Computed values

## CsMoO₁₁N₃ in C2
r2SCAN results
nearest neighbours (N–O): 1.21 Å
nearest neighbours (Mo–O): 1.68 Å
nearest neighbours (Cs–O): 3.12 Å

## ZnYCsCl₆ in P312
r²SCAN+rVV10 results
nearest neighbours (Zn–Cl): 2.47 Å
nearest neighbours (Y–Cl): 2.64 Å
nearest neighbours (Cs–Cl): 3.43 Å

## FeTm₆Sb₂ in P-62m
r²SCAN+rVV10 results
nearest neighbours (Tm–Fe): 2.79 Å
nearest neighbours (Tm–Sb): 3.13 Å

## AlPaGeO6 in P-31c
r2SCAN results
nearest neighbours (Ge–O): 1.89 Å
nearest neighbours (Al–O): 1.90 Å
nearest neighbours (Pa–O): 2.20 Å

## Pd₄Mg₄Y₃ in Immm
r2SCAN results
nearest neighbours (Mg–Pd): 2.65 Å
nearest neighbours (Y–Pd): 2.96 Å

## VCoSi in F-43m
r2SCAN results
nearest neighbours (Co–Si): 2.33 Å
nearest neighbours (V–Co): 2.33 Å

## CsTl4Br5 in Immm
r²SCAN+rVV10 results
nearest neighbours (Tl–Br): 3.26 Å
nearest neighbours (Cs–Br): 3.37 Å

## Pt₅Pd₇ in C2/m
r2SCAN results
nearest neighbours (Pt–Pt): 2.68 Å
nearest neighbours (Pd–Pd): 2.70 Å
nearest neighbours (Pd–Pt): 2.70 Å